* interstitial-type O defect near the boundary of non-crystalline HfO2 on non-crystalline In2O3, 1.7 Å into the amorphous HfO2 from interface 2, bonded to 2 In + 1 O at charge +2, bonded to 2 Hf + 1 In at charge -2: r2SCAN meta-GGA (remark: one site in one model; a metastable level in HSE06; not converged with the cell's size; its depth differs with its charge; the same calculation in HSE06 missed its lab check) (+2/+1) charge transition level above the VBM of amorphous In2O3 0.86 eV, (+1/0) charge transition level above the VBM of amorphous In2O3 0.63 eV